DFT results

Rh(CH₂CHCH₂)(CO)₂* → Rh(CO)₂* + CH₂CHCH₂* on NH-precovered Rh(111) (6.0 NH/nm²), cell cross-section 1.01 nm^2 by harmonic transition-state theory on RPBE//rev-vdW-DF2 (remark: the layer rearranges into a higher form than its reference, and a lower one may exist; the barrier may be too high, as the path starts above the reactants' lowest state; DFT didn't follow the whole path; may be too fast, as any rise to the separated fragments isn't counted) => log10 of the forward rate constant in s⁻¹ at 200 °C -5.9, log10 of the forward rate constant in s⁻¹ at 300 °C -2.7, log10 of the forward rate constant in s⁻¹ at 400 °C -0.5
Ru(CO)₅(ads) → Ru(CO)₄(ads) + CO(ads) on RuAl(100) (Al termination, H precoverage 16.1 nm⁻²), cell cross-section 1.61 nm^2 by harmonic transition-state theory on rev-vdW-DF2 (remark: this method missed its lab check on clean surfaces' barriers; may be too fast, as any rise to the separated fragments isn't counted) => log10 of the forward rate constant in s⁻¹ at 200 °C 7.5, log10 of the forward rate constant in s⁻¹ at 300 °C 8.8, log10 of the forward rate constant in s⁻¹ at 400 °C 9.7
reaction MoO₂I₂* + Zn* → MoO₂I* + ZnI* on Mo(110) precovered with 14.3 Zn per nm², cell cross-section 1.12 nm^2 by harmonic transition-state theory on optB88-vdW//rev-vdW-DF2 (remark: the same calculation in rev-vdW-DF2 missed its lab check on clean surfaces' barriers; an adsorbed state may be short-lived; it may split as it lands; no saddle, as the path falls straight to the products; may be too fast, as any rise to the separated fragments isn't counted) => log10 of the site-normalized forward rate constant in s⁻¹ at unit coverages, 200 °C 12.8, log10 of the site-normalized forward rate constant in s⁻¹ at unit coverages, 300 °C 12.9, log10 of the site-normalized forward rate constant in s⁻¹ at unit coverages, 400 °C 12.9
IrF(ads) → Ir(ads) + F(ads) on Si-covered Ir(111) (16.5 Si atoms/nm²), cell cross-section 1.03 nm^2 by harmonic transition-state theory on optB88-vdW//rev-vdW-DF2 (remark: the same calculation in rev-vdW-DF2 missed its lab check on clean surfaces' barriers; the surface itself rearranges; the layer rearranges into a lower form than its reference; the layer has a lower arrangement that the search missed; counts from the reactant's rearranged layer; the top may be too high, as its layer is in a higher form than the reactant's; the layer is metastable) => log10 of the forward rate constant in s⁻¹ at 200 °C 9.8, log10 of the forward rate constant in s⁻¹ at 300 °C 10.3, log10 of the forward rate constant in s⁻¹ at 400 °C 10.6
reaction Ru(hfac)2(CO)2* → Ru(CF3C(O)CC(CF3)O)(hfac)(CO)2* + H* on Ru(0001) precovered with 5.0 H per nm², 1.59 nm² cell, hfac: hexafluoroacetylacetonate by harmonic transition-state theory on RPBE//rev-vdW-DF2 (remark: the search may have missed a lower arrangement of the layer; may be too fast, as any rise to the separated fragments isn't counted; the reactant is unbound in this method, so this means little) => log10 of the forward rate constant in s⁻¹ at 200 °C 3.5, log10 of the forward rate constant in s⁻¹ at 300 °C 5.3, log10 of the forward rate constant in s⁻¹ at 400 °C 6.5
the reaction CH3C(CH2)NCCH3* → CH3CNC(CH2)CH2* + H* on Co/Si-terminated CoSi2(110) by harmonic transition-state theory on RPBE//rev-vdW-DF2 (remark: the surface itself rearranges) => log10 of the forward rate constant in s⁻¹ at 200 °C 5.9, log10 of the forward rate constant in s⁻¹ at 300 °C 7.2, log10 of the forward rate constant in s⁻¹ at 400 °C 8.1, lg(k_rev/s⁻¹) at 300 °C, site-normalised, unit coverages 9.5
SiH₂Br₂* dissociation to SiH₂Br* and Br* on Mo/Si-terminated t-MoSi₂(110) by harmonic transition-state theory on rev-vdW-DF2 (remark: this method missed its lab check on barriers; it probably has a faster way to split; the saddle is mainly another motion than the bond's breaking) => log10 of the forward rate constant in s⁻¹ at 200 °C 9.3, log10 of the forward rate constant in s⁻¹ at 300 °C 9.9, log10 of the forward rate constant in s⁻¹ at 400 °C 10.2, lg(k_rev/s⁻¹) at 300 °C, site-normalised, unit coverages 8.5, log10 of the reactive sticking coefficient at 300 °C 0.0